DFT-r2SCAN predicts that Sc2Pd4CuSn (R-3m, #166) has a field gradient Vzz (Sc) of 0.32 ×10²¹ V/m², a field gradient's asymmetry (Sc) of 0.00, a quadrupole coupling size (Sc) of 1.72 MHz, a highest NQR line (Sc) of 0.369 MHz, a field gradient Vzz (Cu) of -0.66 ×10²¹ V/m² and a field gradient's asymmetry (Cu) of 0.00.
DFT-r2SCAN predicts that Sr2Rh2Sn3 (C2/m, #12) has an interband ε2 (3 eV) of 12 and an interband ε2 (5 eV) of 6.9.